BEEF-vdW on rev-vdW-DF2 geometries run on pristine (111) facet of Ir, ordered monolayer of the phosphonic acid C8H19O3P (R-PO(OH)2 → RPO3* + H2, R = octyl), Γ = 5.24 molecules nm⁻², 1/cell (remark: not checked against measurements) finished: Φ_bare = 5.72 eV
r2SCAN+rVV10 on rev-vdW-DF2 geometries run on pristine (111) facet of Al, ordered monolayer of the thiol C11H22S (R-SH → RS* + ½ H2, R = undec-10-enyl), Γ = 4.15 molecules nm⁻², 2/cell (remark: not checked against measurements) finished: Φ_bare = 4.15 eV